Calculated properties

| formula | symmetry | system | theory | remark | result |
|---|---|---|---|---|---|
| reaction Ni(iPr-amd)* → Ni* + iPr-amd* on Al/Ni-terminated NiAl(110) | - | iPr-amd: N,N'-diisopropylacetamidinate | optB88-vdW//rev-vdW-DF2 | this method puts whole depositions too far uphill | reaction energy (each species adsorbed separately) 0.26 eV |
| Cu₂Al₃ | P3̄m1 | - | r2SCAN + Boltzmann transport | this method missed its lab check | electron mean free path at 295 K, as ρλ over the phonon-limited resistivity (along a) 21.7 nm; electron mean free path at 295 K, as ρλ over the phonon-limited resistivity (along c) 20.3 nm; current-weighted electron mean free path at 295 K (along a) 23.1 nm; current-weighted electron mean free path at 295 K (along c) 22.1 nm |
| Cl substituted for one Ta atom 3.7 Å beneath the N-terminated (101̄1) surface of ε-TaN | - | relaxed Cl position: off-site | rev-vdW-DF2 | this method missed its lab check on pure metals; metastable, as a structure with a displaced host atom lies over 1 eV lower | substitution energy (Cl taken from gaseous HCl minus ½ H2, Ta returned to solid Ta) 7.41 eV |
| initially bare NiSi(010) surface (Pnma, shortest axis b) at an adsorbed Cl coverage of 0.9 nm⁻² | - | in-plane supercell area: 1.13 nm2 | rev-vdW-DF2//r2SCAN+rVV10 | the starting surface has a lower form | work function 5.04 eV; change in work function from the unmodified surface 0.17 eV |
| a-In–Ga–Zn–O with cation ratio In:Ga:Zn = 1:3:6 | - | O atom (bonded to 2 In and 1 Zn; 3.62 Å from the defect) at interstitial H (charge +1; as a hydroxyl; nearest metals Ga at 2.4 Å, Zn at 2.4 Å, Zn at 2.6 Å, Ga at 3.2 Å and Zn at 3.4 Å) | r2SCAN meta-GGA | such values missed their lab check; a learned potential made the glass | quadrupole coupling C_Q of ¹⁷O 5.98 MHz; field-gradient asymmetry η 0.49 |
| Rh₂Si | Pnma | after r2SCAN structural relaxation, unit cell with b < a < c | LAK | - | ballistic conductance per area (across the (001) plane) 0.585 ×10¹⁵ S/m²; ballistic conductance per area (across the (100) plane) 0.488 ×10¹⁵ S/m²; ballistic conductance per area (across the (010) plane) 0.482 ×10¹⁵ S/m²; ballistic conductance per area (across the (110) plane) 0.485 ×10¹⁵ S/m²; ballistic conductance per area (across the (101) plane) 0.536 ×10¹⁵ S/m²; ballistic conductance per area (across the (011) plane) 0.523 ×10¹⁵ S/m² |
| sublimation 1/2 Ga2(OtBu)6(s) → GaC12H27O3(g) | - | molecular crystal, space group P-1, 1 formula unit per primitive cell, hypothetical packing copied from the In analogue, an ordered model of a disordered crystal | rev-vdW-DF2 | this method missed its lab check on differences between like compounds; probably too high, as the crystal has no thermal expansion or disorder | sublimation entropy at 298 K and 1 bar 239 J/(mol K) |
| (Zn, Hf)-codoped w-AlN with Zn on 16.7% and Hf on 16.7% of cation sites | - | (0001) film, +1% biaxial strain, one Al₃₂Zn₈Hf₈N₄₈ SQS, single-domain | r2SCAN meta-GGA | not checked against measurements | elastic constant C11 309 GPa; elastic constant C12 131 GPa; elastic constant C13 119 GPa; elastic constant C33 242 GPa; elastic constant C44 100 GPa |
| monoclinic Ga₂O₃ | - | calcium replacing gallium, at the 4i position with 6 O nearest neighbours at 2.00 Å on average | r2SCAN with HSE06 band edges + a polaron self-interaction correction | this method missed its lab check on levels | zero phonon line (electron capture at charge 0) 2.96 eV; relaxation energy (electron capture at charge 0) 1.08 eV; mean phonon energy (electron capture at charge 0) 56 meV; lower bound on the Huang Rhys factor (electron capture at charge 0) 19.3; classical barrier to nonradiative capture (electron capture at charge 0) 0.81 eV; emission width at 300 K (electron capture at charge 0) 0.65 eV |
| monoclinic HfO₂ | P2₁/c | interstitial nickel, charge +3, spin 1/2, about C1 symmetry, nucleus: O with 1 Ni at 1.83 Å and 3 Hf at 2.18 to 2.22 Å, 1.83 Å from the atom with the most spin, the lower in isotropic coupling's size of 2 such | r2SCAN on HSE06 geometries | - | quadrupole coupling eQVzz/h of ¹⁷O -6.01 MHz; net spin on the atom (in its Voronoi cell) -0.013 electrons |
| gaseous TiCp2 | - | name: bis(cyclopentadienyl)titanium | B2GP-PLYP-D3(BJ)//ωB97X-D3(BJ) | not checked against measurements | vertical ionization energy 5.78 eV; adiabatic ionization energy 5.68 eV |
| fluorinated (1̄11) surface of monoclinic ZrO₂ with 18.0 F atoms per nm² | - | ligand transfer F* + AlCl(CH3)2 → CH3* + AlFCl(CH3), which hands CH3 to a top Zr atom (originally bonded to 5 F and 3 O), in-plane supercell area: 1.33 nm2 | transition-state theory on rev-vdW-DF2//r2SCAN+rVV10 | r2SCAN+rVV10 missed its lab check on barriers; a higher saddle may lie on the way; a lower path may exist; the barrier may be largely the molecule's release from another site; the products lie above the transition state; the starting site has a lower form; the surface is metastable, as it has a lower form | log10 of the rate of crossing the barrier in s⁻¹ (from the gas at 1 Torr, per free site, 250 °C) -2.8; log10 of the rate of crossing the barrier in s⁻¹ (from the gas at 1 Torr, per free site, 350 °C) -2.5; log10 of the rate constant of crossing the barrier in s⁻¹ (from the adsorbed state, 150 °C) -3.3; log10 of the rate constant of crossing the barrier in s⁻¹ (from the adsorbed state, 250 °C) -0.4; log10 of the rate constant of crossing the barrier in s⁻¹ (from the adsorbed state, 350 °C) 1.6 |